First-principles data

DD-r2SCAN run on ordered Hf₀.₅Zr₀.₅O₂ (space group #7), zirconium–oxygen divacancy, on the O site with 2 Hf + 2 Zr neighbours at a mean 2.19 Å, net spin 0 μB at charge +2 and 1 μB at charge +1, in a metastable form at charge +1 finished: configuration coordinate displacement ΔQ for the +2/+1 transition = 6.49 amu^½ Å, ΔR_max between charge states +2 and +1 = 1.06 Å
HSE06 hybrid DFT run on interstitial O near the Si(001)/HfO₂ interface, 0.9 Å into the Si from interface 2, the lower (001) face of Si against HfO2, bonded to 2 Si at charge 0, bonded to 2 Si at charge -2 (remark: one site in one model; one charge is only metastable; the defect moves or rebonds away from this site; this method missed its lab check; includes rebonding) finished: configuration coordinate displacement ΔQ for the 0/-2 transition = 7.4 amu^½ Å
HSE06 hybrid DFT run on missing oxygen atom near the interface of o-HfO₂(100) on a-Al₂O₃, 5.9 Å into the orthorhombic HfO2 from interface 1, at a site bonded to 3 Hf (remark: one site in one model; the defect moves or rebonds away from this site; this method missed its lab check; includes rebonding) finished: configuration coordinate displacement ΔQ for the +2/0 transition = 16.0 amu^½ Å
HSE06 hybrid DFT run on beta-Si₃N₄, magnesium replacing silicon complexed with hafnium replacing silicon, net spin 1 μB at charge -1 and 0 μB at charge -2 finished: configuration coordinate displacement ΔQ for the -1/-2 transition = 1.46 amu^½ Å, ΔR_max between charge states -1 and -2 = 0.12 Å
DD-r2SCAN run on InGaZnO₄ (space group #10), indium vacancy complexed with a gallium-on-zinc antisite, with its cations ordered, on the In site with 6 O neighbours at a mean 2.19 Å, net spin 1 μB at charge +1 and 2 μB at charge 0, in a metastable form at charge +1 (remark: may be a broken-symmetry spin state; one charge is never the lowest (negative U); the same atoms are lower as another defect) finished: configuration coordinate displacement ΔQ for the +1/0 transition = 3.48 amu^½ Å, ΔR_max between charge states +1 and 0 = 0.22 Å
r2SCAN meta-GGA run on C (space group #227), substitutional palladium atom, net spin 1 μB at charge +1 and 2 μB at charge 0 (remark: the spin is unsure) finished: configuration coordinate displacement ΔQ for the +1/0 transition = 1.31 amu^½ Å, ΔR_max between charge states +1 and 0 = 0.11 Å
HSE06 hybrid DFT run on α-Al₂O₃, oxygen vacancy complexed with germanium replacing aluminum, net spin 0 μB at charge -1 and 1 μB at charge -2 finished: configuration coordinate displacement ΔQ for the -1/-2 transition = 7.20 amu^½ Å, ΔR_max between charge states -1 and -2 = 0.76 Å
HSE06 hybrid DFT run on substitutional C on the Si site near the SiO₂/4H-SiC(1-100) interface, 1.3 Å into the 4H-SiC from interface 2, at a site bonded to 3 C + 1 O (remark: one site in one model; one charge is only metastable; this method missed its lab check; includes rebonding) finished: configuration coordinate displacement ΔQ for the 0/-2 transition = 5.5 amu^½ Å
r2SCAN meta-GGA run on sinoite (Si₂N₂O), bismuth replacing silicon, net spin 0 μB at charge +1 and 1 μB at charge 0 finished: configuration coordinate displacement ΔQ for the +1/0 transition = 3.63 amu^½ Å, ΔR_max between charge states +1 and 0 = 0.35 Å
r2SCAN meta-GGA run on wurtzite BeO, fluorine replacing oxygen, net spin 1 μB at charge -2 and 0 μB at charge -3, in a metastable form at charge -3 (remark: one charge is never the lowest (negative U)) finished: configuration coordinate displacement ΔQ for the -2/-3 transition = 2.85 amu^½ Å, ΔR_max between charge states -2 and -3 = 0.47 Å
HISS run on hexagonal GaN, hydrogen in an interstitial position complexed with sulfur replacing nitrogen, net spin 0 μB at charge +2 and 1 μB at charge +1 (remark: one charge is never the lowest (negative U); the pair isn't bound at some charges) finished: configuration coordinate displacement ΔQ for the +2/+1 transition = 2.55 amu^½ Å, ΔR_max between charge states +2 and +1 = 0.28 Å
HSE06 hybrid DFT run on zinc-blende GaP, osmium replacing gallium, net spin 2 μB at charge -1 and 3 μB at charge -2 (remark: the spin is unsure) finished: configuration coordinate displacement ΔQ for the -1/-2 transition = 1.89 amu^½ Å, ΔR_max between charge states -1 and -2 = 0.10 Å
HISS run on monoclinic HfO₂ (space group #14), titanium replacing hafnium complexed with fluorine replacing oxygen, on the O site with 3 Hf neighbours at a mean 2.08 Å, net spin 1 μB at charge 0 and 2 μB at charge -1 finished: configuration coordinate displacement ΔQ for the 0/-1 transition = 1.45 amu^½ Å, ΔR_max between charge states 0 and -1 = 0.12 Å
r2SCAN meta-GGA run on zinc-blende Si₀.₅Ge₀.₅ (space group #216), gold replacing silicon, an ordered alloy, net spin 0 μB at charge -1 and 1 μB at charge -2 (remark: the spin is unsure; the same atoms are lower as another defect; one charge would lose its carrier to a band) finished: configuration coordinate displacement ΔQ for the -1/-2 transition = 1.86 amu^½ Å, ΔR_max between charge states -1 and -2 = 0.08 Å
r2SCAN meta-GGA run on bixbyite Y₂O₃, tin replacing yttrium, on the Y site with 6 O neighbours at a mean 2.28 Å, net spin 1 μB at charge 0 and 0 μB at charge -1 (remark: one charge is never the lowest (negative U)) finished: configuration coordinate displacement ΔQ for the 0/-1 transition = 3.27 amu^½ Å, ΔR_max between charge states 0 and -1 = 0.36 Å
HSE06 hybrid DFT run on an O vacancy near the interface of ZrO2/SiO2 on Si(001), 0.8 Å into the amorphous SiO2 from interface 3, the second interface of SiO2 with ZrO2, at a site bonded to 1 Si + 2 Zr (remark: one site in one model; a nearby site is lower; a lower state of another sort isn't counted; not converged with the cell's size; this method missed its lab check; includes rebonding) finished: configuration coordinate displacement ΔQ for the +2/0 transition = 10.7 amu^½ Å
HSE06 hybrid DFT run on interstitial H near the interface of Al2O3 on Si(001), 0.8 Å into the amorphous Al2O3 from interface 2, the lower (001) face of Si against Al2O3, bonded to 1 O at charge +1, bonded to 1 Si at charge -1 (remark: one site in one model; one charge is only metastable; the defect moves or rebonds away from this site; its depth differs with its charge; this method missed its lab check; includes rebonding) finished: configuration coordinate displacement ΔQ for the 0/-1 transition = 11.3 amu^½ Å
DD-r2SCAN run on hexagonal La₂O₃ (space group #164), germanium replacing lanthanum, net spin 1 μB at charge 0 and 0 μB at charge -1, in a metastable form at charge -1 (remark: one charge is never the lowest (negative U)) finished: configuration coordinate displacement ΔQ for the 0/-1 transition = 4.99 amu^½ Å, ΔR_max between charge states 0 and -1 = 0.66 Å
r2SCAN meta-GGA run on diamond cubic Si, substitutional cadmium atom, net spin 1 μB at charge -1 and 0 μB at charge -2 finished: configuration coordinate displacement ΔQ for the -1/-2 transition = 1.12 amu^½ Å, ΔR_max between charge states -1 and -2 = 0.06 Å
DD-r2SCAN run on β-Ga₂O₃, oxygen vacancy complexed with calcium replacing gallium, on the Ga site with 6 O neighbours at a mean 2.00 Å and the O site with 3 Ga neighbours at a mean 1.87 Å, net spin 1 μB at charge 0 and 0 μB at charge -1, in a metastable form at charge 0 (remark: one charge is never the lowest (negative U)) finished: configuration coordinate displacement ΔQ for the 0/-1 transition = 3.82 amu^½ Å, ΔR_max between charge states 0 and -1 = 0.29 Å
HSE06 hybrid DFT run on monoclinic ZrO₂, copper replacing zirconium, net spin 2 μB at charge +1 and 1 μB at charge 0 (remark: the same atoms are lower as another defect) finished: configuration coordinate displacement ΔQ for the +1/0 transition = 2.70 amu^½ Å, ΔR_max between charge states +1 and 0 = 0.19 Å
HSE06 hybrid DFT run on HfSiO₄ (space group #141), manganese replacing hafnium, net spin 5 μB at charge +2 and 4 μB at charge +1 (remark: the spin is unsure) finished: configuration coordinate displacement ΔQ for the +2/+1 transition = 5.00 amu^½ Å, ΔR_max between charge states +2 and +1 = 0.77 Å
HSE06 hybrid DFT run on interstitial H near the interfaces of Hf₀.₅Zr₀.₅O₂ on an interfacial SiO₂ layer on Si(001), 2.3 Å into the amorphous Hf0.5Zr0.5O2 from interface 2, the first interface of SiO2 with Hf0.5Zr0.5O2, bonded to 1 O at charge +1, bonded to 2 Hf at charge -1 (remark: one site in one model; one charge is only metastable; the glass itself may hold the carrier; includes a wider rearrangement of the stack; the H stays a proton, with its electrons on the stack's own atoms; not converged with the cell's size; this method missed its lab check; includes rebonding) finished: configuration coordinate displacement ΔQ for the +1/0 transition = 16.5 amu^½ Å
HSE06 hybrid DFT run on O monovacancy near the interface of Al₂O₃-capped, In-terminated InAs(001), 4.5 Å into the amorphous Al2O3 from interface 2, the lower cation-terminated (001) face of InAs against Al2O3, at a site bonded to 3 Al (remark: one site in one model; one charge is only metastable; includes a wider rearrangement of the stack; a nearby site is lower; a lower state of another sort isn't counted; a lower structure may be missing; this method missed its lab check; includes rebonding) finished: configuration coordinate displacement ΔQ for the +2/0 transition = 21.3 amu^½ Å
HSE06 hybrid DFT run on anatase TiO2 (space group I41/amd), Mn on Ti's site, net spin 3 μB at charge 0 and 4 μB at charge -1 finished: configuration coordinate displacement ΔQ for the 0/-1 transition = 1.65 amu^½ Å, ΔR_max between charge states 0 and -1 = 0.15 Å
r2SCAN meta-GGA run on bixbyite In2O3 (space group Ia-3), Zn on In's site next to a vacancy of In, on the In site with 6 O neighbours at a mean 2.18 Å and the In site with 6 O neighbours at a mean 2.19 Å, net spin 4 μB at charge +2 and 3 μB at charge +1 (remark: the same atoms are lower as another defect; the spin is unsure; one charge would lose its carrier to a band) finished: configuration coordinate displacement ΔQ for the +2/+1 transition = 1.45 amu^½ Å, ΔR_max between charge states +2 and +1 = 0.11 Å
HSE06 hybrid DFT run on argutite (GeO₂), gold replacing germanium, net spin 0 μB at charge +1 and 1 μB at charge 0, in a metastable form at charge 0 finished: configuration coordinate displacement ΔQ for the +1/0 transition = 1.39 amu^½ Å, ΔR_max between charge states +1 and 0 = 0.15 Å
r2SCAN meta-GGA run on 4H-SiC, carbon vacancy complexed with boron replacing carbon, on the quasi-cubic site of C and the quasi-cubic site of C, net spin 1 μB at charge 0 and 0 μB at charge -1 finished: configuration coordinate displacement ΔQ for the 0/-1 transition = 1.85 amu^½ Å, ΔR_max between charge states 0 and -1 = 0.16 Å
HSE06 hybrid DFT run on α-Ge, lithium in an interstitial position complexed with a germanium vacancy, net spin 1 μB at charge -2 and 0 μB at charge -3 finished: configuration coordinate displacement ΔQ for the -2/-3 transition = 3.41 amu^½ Å, ΔR_max between charge states -2 and -3 = 0.31 Å
r2SCAN meta-GGA run on tetragonal SrTiO3 (space group I4/mcm), Cr on Ti's site, net spin 2 μB at charge 0 and 3 μB at charge -1 (remark: depends on the cell's size; may include a distortion of the host itself) finished: configuration coordinate displacement ΔQ for the 0/-1 transition = 2.55 amu^½ Å, ΔR_max between charge states 0 and -1 = 0.13 Å
r2SCAN meta-GGA run on alpha-quartz SiO₂ (space group #154), oxygen vacancy complexed with carbon replacing silicon, net spin 1 μB at charge -1 and 0 μB at charge -2 (remark: it has rearranged away from the named sites; one charge would lose its carrier to a band) finished: configuration coordinate displacement ΔQ for the -1/-2 transition = 3.73 amu^½ Å, ΔR_max between charge states -1 and -2 = 0.35 Å
HSE06 hybrid DFT run on As-site O near the Al₂O₃/In₀.₅Ga₀.₅As(001) interface with arsenic-terminated In₀.₅Ga₀.₅As, 7.3 Å into the In0.5Ga0.5As from interface 1, the upper As-terminated (001) face of In0.5Ga0.5As against Al2O3, at a site bonded to 2 Ga + 2 In (remark: one site in one model; one charge is only metastable; this method missed its lab check; includes rebonding) finished: configuration coordinate displacement ΔQ for the +1/-1 transition = 14.9 amu^½ Å